## C in #227, Cu_i center, defect charge -2, spin magnetic moment 1 μB
HSE06 results
remark: from a small supercell, whose images affect the defect strongly
nearest-neighbor Cu–C distance: 1.70 Å
Cu–C stretching force constant for the nearest C atom: 26.7 eV/Å²
distance from Cu to each of its 2nd to 3rd closest C neighbors: 1.77 Å
radial force constant kr between Cu and each of the 2nd to 3rd closest neighbouring C atoms: 22.6 eV/Å²
separation between copper and its 4th closest neighboring carbon atom: 1.79 Å
spring constant along the line from copper to the 4th closest carbon atom: 17.9 eV/Å²